Calculations on the reaction O-[C3H9Si]* + AlCl3 → O-AlCl2* + [C3H9Si]Cl at a full inhibitor layer of (dimethylamino)trimethylsilane (bound by SiMe3(NMe2) + H* → SiC3H9* + C2H7N; 2.8 per nm²), less one molecule per cell, on a-SiO2 with an OH site density of 4.1 sites/nm² (surface cell area 1.45 nm²) with r2SCAN+rVV10 (remark: not checked against measurements; one patch of a glass that a learned potential made; the slab has a lower form) yield a transition-state energy referenced to the reactants at infinite separation of 0.05 eV, an activation barrier from the adsorbed state of 1.55 eV, a ΔEr for forming the adsorbed products from the non-interacting reactants of -0.65 eV and an overall reaction energy, separated reactants to separated products of -0.64 eV.